Calculations on the reaction Ge2H6(g) → Ge2H5* + H* (dissociative adsorption; Ge2H5 goes to the Ge atom and H to the Si atom) at the two atoms of one dimer (bare Si and bare Ge) on 2×1 reconstruction of the clean Si(001) surface (2.36 nm² cell) with transition-state theory on HSE06-D3(BJ)//r2SCAN+rVV10 (remark: r2SCAN+rVV10 missed its lab check on barriers; a barrierless path may exist) yield a log10 of the gas-surface reaction rate in s⁻¹ per free site at a reactant gas pressure of 1 Torr and 600 °C of 4.0, a log10 of the gas-surface reaction rate in s⁻¹ per free site at a reactant gas pressure of 1 Torr and 800 °C of 3.6, a log10 of the gas-surface reaction rate in s⁻¹ per free site at a reactant gas pressure of 1 Torr and 1000 °C of 3.3, a log₁₀ of the first-order rate constant for reaction from the adsorbed state, in s⁻¹, at 400 °C of 9.0, a log₁₀ of the first-order rate constant for reaction from the adsorbed state, in s⁻¹, at 600 °C of 9.8 and a log₁₀ of the first-order rate constant for reaction from the adsorbed state, in s⁻¹, at 800 °C of 10.3.

With transition-state theory on HSE06-D3(BJ)//r2SCAN+rVV10, we obtain for the reaction N-H* + SiCl4 → N-SiCl3* + HCl (first ligand exchange) on α-cristobalite SiO2(101) with 4.9 NH2 per nm² (1.63 nm² cell) (remark: r2SCAN+rVV10 missed its lab check on barriers; the surface is metastable, as it has a lower form) a log10 of the pseudo-first-order rate constant (s⁻¹) for reaction of a free site with the gas at 1 Torr and 100 °C of 3.2, a log10 of the pseudo-first-order rate constant (s⁻¹) for reaction of a free site with the gas at 1 Torr and 200 °C of 2.7, a log10 of the pseudo-first-order rate constant (s⁻¹) for reaction of a free site with the gas at 1 Torr and 300 °C of 2.3, a log10 of the pseudo-first-order rate constant (s⁻¹) for reaction of a free site with the gas at 1 Torr and 400 °C of 2.1, a log10 of the first-order rate constant in s⁻¹ for barrier crossing from the adsorbed state at 100 °C of 9.4 and a log10 of the first-order rate constant in s⁻¹ for barrier crossing from the adsorbed state at 200 °C of 10.2.

With transition-state theory on RPBE//r2SCAN+rVV10, we obtain for the reaction H2Se(g) → SeH* + H* (dissociative adsorption) at two bonded surface atoms (bare Ge and bare Ge) on H-covered Ge(110) surface, apart from the reacting sites (1.36 nm² cell) (remark: r2SCAN+rVV10 missed its lab check on barriers) a log10 of the gas-surface reaction rate in s⁻¹ per free site at a reactant gas pressure of 1 Torr and 300 °C of 0.3, a log10 of the gas-surface reaction rate in s⁻¹ per free site at a reactant gas pressure of 1 Torr and 400 °C of 0.5 and a log10 of the gas-surface reaction rate in s⁻¹ per free site at a reactant gas pressure of 1 Torr and 500 °C of 0.7.

With transition-state theory on RPBE//r2SCAN+rVV10, we obtain for the reaction N-AlMeCl* + NH3 → N-AlCl(NH2)* + CH4 (co-reactant's ligand exchange; following N-H* + AlMe2Cl → N-AlMeCl* + CH4; the grafted Al is bonded to one N and one NH2 of the surface) on AlN(101̄0) passivated with NH₂ on Al and H on N, one on each top-layer atom (0.93 nm² cell) (remark: r2SCAN+rVV10 missed its lab check on barriers) a log10 of the gas-surface reaction rate in s⁻¹ per free site at a reactant gas pressure of 1 Torr and 100 °C of -17.7, a log10 of the gas-surface reaction rate in s⁻¹ per free site at a reactant gas pressure of 1 Torr and 200 °C of -13.4, a log10 of the gas-surface reaction rate in s⁻¹ per free site at a reactant gas pressure of 1 Torr and 300 °C of -10.6 and a log10 of the gas-surface reaction rate in s⁻¹ per free site at a reactant gas pressure of 1 Torr and 400 °C of -8.5.